[PBEsol] TaW₂MoP₄ in Cm: minimum distance from W to its nearest neighbors = 2.438 Å, maximum first-shell bond length around tungsten = 2.474 Å
[PBEsol] WMo₂N₃ in C2/m: minimum distance from W to its nearest neighbors = 2.147 Å, maximum first-shell bond length around tungsten = 2.160 Å
[PBEsol] TaNbW2 in P2/m: minimum distance from W to its nearest neighbors = 2.768 Å, maximum first-shell bond length around tungsten = 2.786 Å
[PBE] WMoO₆, atomically thin sheet, both in-plane lattice constants changed by +1.2% (remark: doubtful): minimum distance from W to its nearest neighbors = 1.689 Å
[r2SCAN] Ta₄WTiC₆ in C2/m: minimum distance from W to its nearest neighbors = 2.210 Å, maximum first-shell bond length around tungsten = 2.245 Å
[PBEsol] WPt6Al6 in Cm: minimum distance from W to its nearest neighbors = 2.621 Å, maximum first-shell bond length around tungsten = 3.402 Å
[r2SCAN+D3(BJ)] TaWS2Te2 in Cm: minimum distance from W to its nearest neighbors = 2.426 Å, maximum first-shell bond length around tungsten = 2.733 Å
[PBE] WCrB8 in C2/m: minimum distance from W to its nearest neighbors = 2.182 Å, maximum first-shell bond length around tungsten = 2.316 Å
[r2SCAN] WGeSi in Cm: minimum distance from W to its nearest neighbors = 2.614 Å, maximum first-shell bond length around tungsten = 2.724 Å
[PBE] raspite (PWO): minimum distance from W to its nearest neighbors = 1.793 Å, maximum first-shell bond length around tungsten = 2.260 Å
[PBE] NbWSi₄ in C2/m: minimum distance from W to its nearest neighbors = 2.648 Å, maximum first-shell bond length around tungsten = 2.681 Å